DFT results

Q: What does DFT-r2SCAN give for tetragonal Sn$_2$ZnLa$_5$ (I4/mcm, No. 140)?
A: The density of states at the Fermi level is 0.84 per eV per atom.

Task: estimate the DFT-r2SCAN result for orthorhombic AlCu$_4$La (Cmmm, No. 65).
Answer: density of states at the Fermi level 0.48 per eV per atom